First-principles data

Al$_2$In$_3$P$_3$Sb$_2$ in #160, +0.75% shear strain between [11-20] and [0001] by DFT-PBEsol → strain-induced change in total energy 0.117 meV/atom, shear stress component 0.186 GPa
Al$_3$P$_2$As in #119, +1.5% biaxial strain in the (001) plane, other dimensions held by SCAN → strain-induced change in total energy 5.515 meV/atom, average in-plane normal stress (+ tensile, − compressive) 2.769 GPa
MgGeP$_2$ in #122, +0.8% uniaxial strain along [001] by DFT (LDA) → strain-induced change in total energy 0.162 meV/atom, σ (uniaxial, tension positive) 0.320 GPa
SrLu2S2H4 in I4/mmm, -0.5% uniaxial strain along [100] by AM05 → strain-induced change in total energy 0.163 meV/atom, σ (uniaxial, tension positive) -0.734 GPa
Mg$_2$SeTe in #156, -1.5% biaxial strain in the (0001) plane, other dimensions held by DFT-PBEsol → strain-induced change in total energy 4.061 meV/atom, average in-plane normal stress (+ tensile, − compressive) -1.491 GPa
GaBAs$_2$ in #156, -1.2% biaxial strain in the (0001) plane by DFT-r2SCAN → strain-induced change in total energy 3.766 meV/atom, average in-plane normal stress (+ tensile, − compressive) -2.849 GPa
AlYN$_2$ in #156, -1.5% biaxial strain in the (10-10) plane, other dimensions held by DFT-r2SCAN → strain-induced change in total energy 7.100 meV/atom, average in-plane normal stress (+ tensile, − compressive) -5.215 GPa
Sc$_2$MgGeO$_6$ in #164, +0.8% biaxial strain in the (0001) plane by LDA+SOC → strain-induced change in total energy 0.894 meV/atom, average in-plane normal stress (+ tensile, − compressive) 1.581 GPa
β-CdAg$_2$I$_4$ in #121, -2.4% biaxial strain in the (100) plane by DFT-r2SCAN → strain-induced change in total energy 2.215 meV/atom, average in-plane normal stress (+ tensile, − compressive) -0.399 GPa
B$_2$PAs in #26, -1.2% biaxial strain in the (001) plane by DFT-PBEsol → strain-induced change in total energy 4.942 meV/atom, average in-plane normal stress (+ tensile, − compressive) -5.408 GPa
ZrAg$_2$Cl$_6$ in #148, +1% biaxial strain in the (0001) plane by r2SCAN+rVV10 → strain-induced change in total energy 0.572 meV/atom, average in-plane normal stress (+ tensile, − compressive) 0.384 GPa
HgAg$_2$GeS$_3$Te in #8, -1.5% biaxial strain in the (001) plane by optPBE-vdW → strain-induced change in total energy 1.525 meV/atom, average in-plane normal stress (+ tensile, − compressive) -0.591 GPa
Ba$_3$OS$_2$ in #164, +2.4% uniaxial strain along [1-100] by mBEEF → strain-induced change in total energy 1.413 meV/atom, σ (uniaxial, tension positive) 0.736 GPa
RuLaNaH$_6$ in #216, +2.25% shear strain between [001] and [110] by DFT-PBEsol → strain-induced change in total energy 0.564 meV/atom, shear stress component 0.767 GPa
ZnCaLi$_2$Rb$_2$Se$_4$ in #21, +3.38% shear strain between [010] and [001] by DFT-PBEsol → strain-induced change in total energy 0.582 meV/atom, shear stress component 0.208 GPa
Ge$_2$N$_2$O in #44, +1.6% biaxial strain in the (001) plane, other dimensions held by DFT-r2SCAN → strain-induced change in total energy 5.110 meV/atom, average in-plane normal stress (+ tensile, − compressive) 4.065 GPa
Ru$_4$Sr$_2$Ge$_2$AsP in #38, +2% biaxial strain in the (100) plane by DFT-PBEsol → strain-induced change in total energy 8.786 meV/atom, average in-plane normal stress (+ tensile, − compressive) 3.684 GPa
zinc-blende CdS in #216, +1% biaxial strain in the (111) plane by DFT-PBEsol → strain-induced change in total energy 1.258 meV/atom, average in-plane normal stress (+ tensile, − compressive) 1.001 GPa
Zn$_5$S$_2$SeTe$_2$ in #8, +2% biaxial strain in the (001) plane by r2SCAN+rVV10 → strain-induced change in total energy 5.600 meV/atom, average in-plane normal stress (+ tensile, − compressive) 1.897 GPa
Al$_3$Ni$_5$ in #65, +3% biaxial strain in the (010) plane by CHGNet 0.3.0 (machine-learned potential) (remark: doubtful: it relaxed to a cell whose proportions differ from the given one's by over 8%) → strain-induced change in total energy 10.85 meV/atom, average in-plane normal stress (+ tensile, − compressive) 4.609 GPa
Au$_4$H$_4$SeS$_3$ in #8, -0.8% biaxial strain in the (100) plane by r2SCAN+D3(BJ)-ATM → strain-induced change in total energy 0.122 meV/atom, average in-plane normal stress (+ tensile, − compressive) -0.126 GPa
Si$_4$GeSn$_3$ in #25, -0.8% biaxial strain in the (010) plane by DFT-r2SCAN → strain-induced change in total energy 1.580 meV/atom, average in-plane normal stress (+ tensile, − compressive) -1.257 GPa
Ta$_2$Si$_3$C$_4$Ge in #119, -4.5% biaxial strain in the (110) plane by DFT-HSE06 (remark: doubtful) → strain-induced change in total energy 42.97 meV/atom
Y$_4$Te$_3$S$_4$ in #12, +3.6% shear strain between [100] and [010] by DFT (LDA) → strain-induced change in total energy 3.054 meV/atom, shear stress component 1.052 GPa
AlGa$_2$PAs$_2$ in #119, +1.6% biaxial strain in the (001) plane by DFT-r2SCAN → strain-induced change in total energy 4.309 meV/atom, average in-plane normal stress (+ tensile, − compressive) 1.998 GPa
CeFeGe3 in I4mm, +1% uniaxial strain along [001] by DFT-PBEsol → strain-induced change in total energy 0.675 meV/atom, σ (uniaxial, tension positive) 1.396 GPa
NaH2N in P-421m, -0.5% biaxial strain in the (001) plane by PBEsol+D3(BJ) → strain-induced change in total energy 0.099 meV/atom, average in-plane normal stress (+ tensile, − compressive) -0.362 GPa
SiSn in P63mc, -2% biaxial strain in the (0001) plane by DFT-PBEsol → strain-induced change in total energy 10.04 meV/atom, average in-plane normal stress (+ tensile, − compressive) -3.075 GPa
TiHfSi$_2$O$_8$ in #21, -1.5% uniaxial strain along [010] by DFT-r2SCAN → strain-induced change in total energy 1.685 meV/atom, σ (uniaxial, tension positive) -3.372 GPa
chalcopyrite AlGaN$_2$, +1.6% biaxial strain in the (100) plane by DFT-PBEsol → strain-induced change in total energy 4.168 meV/atom, average in-plane normal stress (+ tensile, − compressive) 3.975 GPa
Al$_4$MgSr in #191, +1% uniaxial strain along [11-20] by vdW-DF-cx (remark: doubtful: the k-mesh, or the interpolation on it, may be too coarse) → strain-induced change in total energy 0.202 meV/atom, σ (uniaxial, tension positive) 0.420 GPa
D03 Fe$_3$Ge, +2.4% uniaxial strain along [111], other dimensions held by MACE-MPA-0 (machine-learned potential) → strain-induced change in total energy 6.847 meV/atom, σ (uniaxial, tension positive) 7.341 GPa